Computed values

[r2SCAN+rVV10] clean AlN(10-10), reaction In(CH3)3(g) → In(CH3)2* + CH3* (dissociative adsorption; In(CH3)2 goes to the N atom and CH3 to the Al atom) at two top atoms that surface each other across a trough (bare Al and bare N), 1.23 nm² cell: In-N internuclear distance across the new bond in the optimized product structure = 2.38 Å, C-Al internuclear distance across the new bond in the optimized product structure = 2.00 Å